DFT results

Within HSE06+D3(BJ), YbOCl (space group R-3m) (at 6 GPa) is found to have a volume per atom of 16.4 Å^3/atom.
monoclinic BiO4Y (space group P2/c) was studied in r2SCAN meta-GGA, where its enthalpy of formation equals -2.21 eV atom⁻¹.
tetragonal CMgScZr2 (space group P4/mmm) was studied in AM05, where its D(E) averaged from about 0.2 eV below to about 0.2 eV above E_F equals 0.634 states/eV per atom.
Experiment gives GaMnNi2 (Fm-3m) a saturation moment per atom of 1.05 μB. tetragonal GaMnNi2 (space group P4/mmm) was studied in BLYP, where its total magnetic moment per atom equals 1.10 Bohr magnetons per atom.
Within r2SCAN meta-GGA, hexagonal Hf4InMgN2 (space group P-6m2) (using the MgTi4InN2 cell parameters) is found to have a resistivity ρ at 300 K of 36.8 μΩ cm.
Within SCAN, monoclinic Br2Cl2KNa2Tl (space group P2/m) is found to have a conduction-band effective mass of 0.79 m_0.
Within DFT (PBEsol), CsZnBiBr6 (space group P312) is found to have a bulk elastic modulus of 14 GPa.
tetragonal RuTi4 (space group I4/m) was studied in r2SCAN meta-GGA, where its volume per atom equals 16.0 Å^3/atom.
Within HSE06 hybrid DFT, orthorhombic NbW3 (space group Immm) is found to have a D(E) averaged from about 0.2 eV below to about 0.2 eV above E_F of 0.300 states/eV per atom.
Within DFT (PBEsol), tetragonal Ca2GeHg (space group I4/mmm) is found to have a calculated VBM–CBM gap of 0.00 eV.
PdAg2Ga (space group Fmmm) was studied in HISS, where its calculated VBM–CBM gap equals 0.00 eV.
Within optB88-vdW, monoclinic CSi5 (space group Cm) is found to have a D(E) averaged from about 0.4 eV below to about 0.4 eV above E_F of 0.102 states/eV per atom.
Within AM05, hexagonal Cu3Nb4 (space group P6/mmm) is found to have a D(E) averaged from about 0.2 eV below to about 0.2 eV above E_F of 0.926 states/eV per atom.
Within HSE06 hybrid DFT, tetragonal Sc4ZnZr (space group P4/mmm) is found to have a volume per atom of 22.9 Å^3/atom.
Within HSE06 hybrid DFT, orthorhombic FI3Li2V (space group Immm) (remark: without LO-TO splitting) is found to have a highest-frequency Γ mode without LO–TO splitting of 448 1/cm.
Within r2SCAN meta-GGA, hexagonal AsC2SbTa4 (space group P-6m2) is found to have an enthalpy of formation of -0.54 eV atom⁻¹.
Cd2HgS2Te (space group I-4m2) was studied in r2SCAN meta-GGA, where its volume per atom equals 28.6 Å^3/atom.
Ni2SiO4 (space group Fd-3m) (+1.6% biaxial strain in the (110) plane, other dimensions held) was studied in DFT (PBEsol), where its total magnetic moment per atom equals 0.57 Bohr magnetons per atom.
Within WC, trigonal BaCdO2 (space group P3121) (remark: without LO-TO splitting) is found to have a highest-frequency Γ mode without LO–TO splitting of 547 1/cm.
tetragonal Hf3Mn2Pd (space group P4/mmm) was studied in r2SCAN meta-GGA, where its D(E) averaged from about 0.2 eV below to about 0.2 eV above E_F equals 0.378 states/eV per atom.
Mg2ScAg (space group P4/mmm) was studied in SCAN (remark: doubtful: it includes the strain energy of another functional's geometry), where its E_mix (ref. MgSc and MgAg, both Pm-3m) equals 0.503 meV atom⁻¹.
LaNi4Si (space group Cmmm) was studied in SG4, where its D(E) averaged from about 0.2 eV below to about 0.2 eV above E_F equals 0.623 states/eV per atom.
Within r2SCAN meta-GGA, trigonal Mg3O4Zn (space group P3m1) is found to have an enthalpy of formation of -2.59 eV atom⁻¹.
Within DFT (PBEsol), rhombohedral Cd2HgS4Zn (space group R3m) (uniaxial [1-100] strain of +3%) is found to have an energy relative to the unstrained structure of 3.521 meV atom⁻¹ and a uniaxial tensile stress (negative in compression) of 1.645 GPa.